Computed values

| compound | symmetry | system | method | result | expt. |
|---|---|---|---|---|---|
| cubic zinc sulfide | - | -1.6% uniaxial strain along [001] | SCAN | reciprocal of the direction-averaged inverse hole effective mass 0.390 m_e | unstrained ZnS (zincblende, F-43m): hole mass = 0.59 m_e (300 K) |
| ZrTaGe2 | Pmm2 | -2.4% uniaxial strain along [010] | GGA-PBEsol | unit cell dimension a 3.083 Å; cell length b 4.215 Å; lattice constant c 5.413 Å; ρ_calc 9.854 g/cm3; average nearest-neighbor distance 2.744 Å; shortest Ta–X distance (X in the first shell) 2.717 Å | - |
| Na2AuSn | F-43m | - | PET-MAD-S 1.6 (machine-learned potential) | Hill-averaged shear modulus G_H 19.03 GPa; Young's modulus (Voigt–Reuss–Hill average) 49.98 GPa; stiffness matrix element C11 60.50 GPa; stiffness matrix element C12 36.67 GPa; stiffness matrix element C44 26.04 GPa; Poisson's ratio (Voigt–Reuss–Hill average) 0.313 | - |
| GaVC2 | P63mc | - | GGA-PBE | E_form 0.42 eV/atom | - |